Calculated properties

r2SCAN meta-GGA gives an O atom (bonded to 1 In, 1 Ga and 1 Zn; 3.03 Å from the defect) at an O vacancy holding one H (charge -1; as H on metal; the missing O was bonded to 2 In, 1 Ga and 1 Zn; nearest metals In at 2.1 Å, Ga at 2.1 Å, Zn at 2.2 Å, In at 2.3 Å and Zn at 3.3 Å) in amorphous InGaZnO₄ (remark: such values missed their lab check; a learned potential made the glass; it may ionize in a larger cell; metals trap two of the electrons, and in HSE06 such forms are almost never as stable as charge +1) a quadrupole coupling C_Q of ¹⁷O of 4.47 MHz and a field-gradient asymmetry η of 0.33.
HSE06-D3(BJ)//r2SCAN+rVV10 gives the reaction O-H* + Hf(NMe2)4 → O-Hf(NMe2)3* + HNMe2 (Hf(NMe2)4 = tetrakis(dimethylamido)hafnium) at a full inhibitor layer of butyltrihydroxysilane (bound by Si(nBu)(OH)3 + H* → SiC4H11O2* + H2O; 2.8 per nm²) on amorphous SiO₂ film surface with an areal OH density of 4.1/nm² (A = 1.45 nm² per cell) (remark: not checked against measurements; one patch of a glass that a learned potential made; the slab has a lower form) a reaction energy (from the separated reactants to the adsorbed products) of -1.11 eV.
r2SCAN+rVV10//rev-vdW-DF2 predicts that CCHCHCC(CHC)CHO adsorbed on Ru(10-15) (remark: the same calculation in rev-vdW-DF2 missed its lab check) has a formation energy (against CH4(g), H2O(g) and H2(g)) of 8.34 eV.
HSE06 at r2SCAN's lattice gives a nearest-neighbor Nᵢ–Ta_{Hf} pair in m-hafnium dioxide (charge 0, at a 3-fold site of O, C1 symmetry, local vibrational mode: the only one, mainly a stretch of O-N) (remark: its lab check passed, but had no case like this) a harmonic wavenumber of 981 cm-1.
transition-state theory on PBE0-D3(BJ) predicts that the gas-phase reaction Ge(NEtMe)4 + NH3 → Ge(NH2)(NEtMe)3 + HNEtMe (remark: not checked against measurements; the barrier from the reactants' complex may be much higher) has a log10 of the rate per molecule in s⁻¹ under 100 Pa of the co-reactant (200 °C) of -11.6, a log10 of the rate per molecule in s⁻¹ under 100 Pa of the co-reactant (300 °C) of -9.1 and a log10 of the rate per molecule in s⁻¹ under 100 Pa of the co-reactant (400 °C) of -7.4.
HSE06 hybrid DFT predicts that SrMgPt (Pnma) (r2SCAN-optimized geometry with lattice parameters b < a < c) has a ballistic conductance per area (across the (111) plane) of 0.365 ×10¹⁵ S/m².
r2SCAN meta-GGA gives an O atom (bonded to 2 In, 1 Ga and 1 Zn; 3.35 Å from the defect) at interstitial H (charge -1; as H on metal; nearest metals Zn at 1.7 Å, Zn at 1.8 Å, In at 2.4 Å, In at 3.2 Å and Ga at 3.2 Å) in amorphous indium gallium zinc oxide with an atomic ratio of In:Ga:Zn = 4:2:3 (remark: not checked against measurements; a learned potential made the glass; usually not the lowest form at this charge; includes a lasting rearrangement of the glass; without the cell's charged background, about 0.2 eV higher per unit of positive charge; with the core hole its sign may differ) an initial-state O 1s binding-energy shift (relative to its element's mean in the defect-free film) of 0.23 eV and an initial-state O 1s binding-energy shift (relative to the same atom without the defect) of 0.04 eV.
optB88-vdW//rev-vdW-DF2 predicts that the reaction Ni(CH3CH(CH2)CH3)(tmeda)Cl* + H* → Ni(tmeda)Cl* + CH3CH(CH3)CH3* on Al/Ni-terminated NiAl(110) (tmeda: tetramethylethylenediamine) (remark: the same calculation in rev-vdW-DF2 missed its lab check; further bonds break past the saddle) has an activation barrier from the separately adsorbed reactants of 0.82 eV.
r2SCAN+rVV10 gives an F atom (in CHF2; bonded to C; one of 2 alike) of reacted CF2 (turned into CH2F2O (with H2O from the slab, with no bond to the surface)) on am-Al₂O₃ with a surface OH concentration of 7.2 per nm² (surface coverage 0.90 nm⁻²) (remark: one small patch, and a learned potential made the glass; the surface is metastable, as it has a lower form; other products may be lower) a bond length F-C of 1.37 Å and a height above the adsorbate-free surface's top heavy atom of 0.4 Å.
RPBE//r2SCAN+rVV10 predicts that the reaction SnH3* → SnH* + H2(g) (elimination from an adsorbed fragment; the group's H leaves with one of its own H atoms) at the two atoms of one dimer (Si-SnH3 and Si-H) on otherwise H-covered Si(001)-2×1 (2.36 nm² cell) (remark: not checked against measurements; a higher saddle may lie on the way; a lower path may exist; the surface rearranged as it relaxed) has an activation barrier of 1.22 eV and a reverse barrier (from the adsorbed products) of 0.79 eV.
r2SCAN+rVV10 predicts that Mo(CO)6 adsorbed on a full inhibitor layer of hexafluoroacetylacetone (enol) (bound by Hhfac → C5HO2F6* + ½ H2; 2.6 per nm²) on bare Mo(110) (1.54 nm² cell) has a shortest distance from the molecule's O to an inhibitor's F of 2.86 Å, a height of the precursor's Mo above the undisturbed layer's top heavy atom of 2.1 Å and a net Bader charge of the adsorbed molecule of 0.02 e.
HSE06 ΔSCF gives an O atom (bonded to 2 Si at 1.62 to 1.63 Å with an angle of 143°; 3.3 Å from the defect's centre; 1.0 Å into the amorphous SiO2 from the Si/SiO2 interface at the channel's lower face) at a Si dangling bond (backed by three Si) (charge +1; 1.0 Å into the Si from the Si/SiO2 interface at the channel's lower face) in a stack of HfO₂/SiO₂ (Al-doped) on Si(001) (remark: atoms' shifts narrowly missed their lab check; one small model of the interface) a core-level O 1s binding-energy shift (relative to the same atom without the defect) of 0.23 eV.